{"formula": "the aqueous cleavage of the Si-H bond of SiH2(NH2)-H (a cluster model of hydrogen-rich nitride or polysilazane) by HF", "case": "3 further explicit waters, etchant at 1 mol/L, a second alternative to the lowest path found, associative path", "xc": "PBE0-D3(BJ)/SMD//B3LYP-D4", "remark": "this method missed its lab check", "activation free energy at 25 °C (largest rise from the reactants or any earlier minimum) [kJ mol⁻¹]": 105.3}
{"formula": "one adsorbed H atom on an Mo(100) substrate", "xc": "transition-state theory on r2SCAN+rVV10", "remark": "this method missed its lab check on barriers; the search for paths was incomplete; the slab's magnetism may be an artefact; the prefactor is assumed, and may be tenfold off", "single-path hopping rate in the second most favorable direction at 25 °C [s⁻¹]": 2.1e+08, "single-path hopping rate in the second most favorable direction at 100 °C [s⁻¹]": 2.1e+09, "single-path hopping rate in the second most favorable direction at 250 °C [s⁻¹]": 3.1e+10, "single-path hopping rate in the second most favorable direction at 400 °C [s⁻¹]": 1.5e+11}